Calculated properties

## Al4Se3SCl4 in P3m1, no. 156
DD-RSH-CAM results
calculated band gap Eg: 5.69 eV

## Sc2Ag2C (10-11) in R-3m, no. 166, film thickness 11.2 Å
HSEsol results
calculated band gap Eg: 0.00 eV

## Cu5Sb in C2/m, no. 12
EV93 results
calculated band gap Eg: 0.00 eV

## Ta2MoWN2 in P4mm, no. 99
LAK results
calculated band gap Eg: 0.00 eV

## TiTaMo4 (010) in Cmmm, no. 65, film thickness 19.1 Å
r2SCAN results
calculated band gap Eg: 0.00 eV

## Pb2CdSSe2 in Imm2, no. 44
HSE06 results
calculated band gap Eg: 0.90 eV

## MgBeHg8S4Se6 in C2
r2SCAN50 results
calculated band gap Eg: 2.73 eV

## LaRhPdSbAs, (100) film, about 9 Å thick (on the ordered crystal's own axes), with Cu for the outermost Rh
r2SCAN results
calculated band gap Eg: 0.00 eV

## V2Pt in Fmmm, (001) surface, 5.9 Å film
optB88-vdW results
calculated band gap Eg: 0.00 eV

## MgPb2S2Se in P3m1
HSE06 results
calculated band gap Eg: 0.97 eV

## MgZrN2 in Pnma, no. 62
LDA results
calculated band gap Eg: 1.45 eV

## CsNa2F3 in Immm, (010) surface, 6.9 Å film
HSE12s results
calculated band gap Eg: 6.79 eV

## Ta3W3Mo2 in Immm, (010) surface, 11.3 Å film
HSE06 results
calculated band gap Eg: 0.00 eV

## LaZnGe in I-4m2
HSE06 results
calculated band gap Eg: 0.00 eV

## beta-CsBiS2 in P21/c
HSE12s results
calculated band gap Eg: 2.35 eV
lab value: band gap 1.43 eV (β, CsSbS2 type)

## NbMo2Al8 (100) in C2/m, no. 12, film thickness 13.6 Å
HSE12s results
calculated band gap Eg: 0.00 eV